## MgCdPd$_{3}$Si (R3m, rhombohedral)
MACE-MPA-0 (machine-learned potential) results
single-crystal elastic constant C44: 36.79 GPa
VRH Poisson's ratio: 0.324
v$_{L}$ (polycrystal): 4.682 km s⁻¹
S-wave velocity of the polycrystalline material: 2.387 km s⁻¹
Debye temperature from elastic constants: 312.7 K